Computed values

monoclinic In3GaAl3N7 (Cm, monoclinic) by optPBE-vdW → electron effective mass m* 0.16 m₀
monoclinic InGaSe3 (Cc, monoclinic) by GGA-PBEsol → electron effective mass m* 0.11 m₀
orthorhombic Pb3SrO4 (Cmmm, orthorhombic) by HSE (remark: doubtful) → electron effective mass m* 0.14 m₀
tetragonal ordered ZnTe0.75Se0.25 (I4mm, tetragonal) by r2SCAN+rVV10+SOC → electron effective mass m* 0.27 m₀
monoclinic SbSeCl (C2/m, monoclinic), 2D form, thickness of 2 layers by rVV10 → electron effective mass m* 0.28 m₀
tetragonal CsIBrF (I4/mmm, tetragonal) by HISS → electron effective mass m* 0.44 m₀
Ge3C5 (Cm) by GGA-PBEsol → electron effective mass m* 0.45 m₀
monoclinic NaZnCdInS4 (Cm, monoclinic) by GGA-PBEsol → electron effective mass m* 0.17 m₀